First-principles data

DFT (r2SCAN) run on HfZrO4 (Pc), Pt on Hf's site, net spin 1 μB at charge -1 and 0 μB at charge -2, in a metastable form at charge -1 (remark: such energies were too low in their lab check) finished: vertical emission energy for radiative capture of an electron by the defect in charge state -1 = 1.92 eV, vertical optical ionization energy, electron to the conduction band, initial charge state -2 = 3.98 eV
B2GP-PLYP-D3(BJ)//ωB97X-D3(BJ) run on gas-phase dissociative electron attachment e⁻ + C5Me5H → C10H15⁻ (SMILES [CH2]C1=C(C)C(C)C(C)=C1C) + H, parent molecule: pentamethylcyclopentadiene (remark: not checked against measurements) finished: minimum energy thermochemically required for the reaction at 0 K = 3.09 eV
RPBE//r2SCAN+rVV10 run on amorphous SiO2 with 4.1 OH per nm², reaction O-H* + (O)2Si(OEt)2* → (O)3Si(OEt)* + EtOH (later ligand exchange; following O-H* + Si(OEt)4 → O-Si(OEt)3* + EtOH and then O-H* + O-Si(OEt)3* → (O)2Si(OEt)2* + EtOH; the grafted Si is bonded to two O of the surface), 1.45 nm² cell (remark: not checked against measurements; may be largely strain; one patch of a glass that a learned potential made) finished: reaction energy to the separated products = 1.03 eV, energy change of reaction up to the adsorbed products = 0.92 eV, energy cost of desorbing the gaseous product from the surface = 0.11 eV
r2SCAN+rVV10 run on 12-cation-layer α-Al2O3(10-10) slab (corundum, R-3c) in vacuum, reference cell for hkl: 4.8 × 4.8 × 13.0 Å, O → NH substitutions per face: 3 per 62 Å² (remark: not checked against measurements) finished: average bond length in cation layer 1 from the surface (averaged over both surfaces) = 1.829 Å, average bond length in cation layer 2 from the surface (averaged over both surfaces) = 1.913 Å, average bond length in cation layer 3 from the surface (averaged over both surfaces) = 1.886 Å, average bond length in cation layer 4 from the surface (averaged over both surfaces) = 1.901 Å, average bond length in cation layer 5 from the surface (averaged over both surfaces) = 1.900 Å, average bond length in cation layer 6 from the surface (averaged over both surfaces) = 1.898 Å